## B19 TiPt (Pmma)
r²SCAN results
remark: doubtful: it includes the strain energy of another functional's geometry
enthalpy of formation: -1.00 eV/atom

## cubic ordered GeTe0.75S0.25 (Pm-3m, no. 221)
MS2 results
enthalpy of formation: -0.04 eV/atom

## monoclinic NbSnS4 (C2/m, no. 12), two-dimensional (2D) nanosheet, 1 layer thick
PBE+D3(BJ) results
enthalpy of formation: -0.66 eV/atom

## orthorhombic ordered Sc0.6Al0.4N (Immm, no. 71)
GGA-PBE results
enthalpy of formation: -1.51 eV/atom

## orthorhombic BaSrSnTiO6 (Pmm2, no. 25)
SevenNet-l3i5 (machine-learned potential) results
enthalpy of formation: -2.65 eV/atom

## orthorhombic HfSnGe2O8 (C222, no. 21)
MACE-MPA-0 (machine-learned potential) results
enthalpy of formation: -2.18 eV/atom

## trigonal ZnI2O6 (P3, no. 143), two-dimensional (2D) nanosheet, 1 layer thick
PBE+D3(BJ) results
enthalpy of formation: -0.54 eV/atom

## orthorhombic ordered Ba0.5Sr0.5Si2 (C2221, no. 20)
PBE+D3 results
remark: doubtful: it includes the strain energy of another functional's geometry
enthalpy of formation: -0.36 eV/atom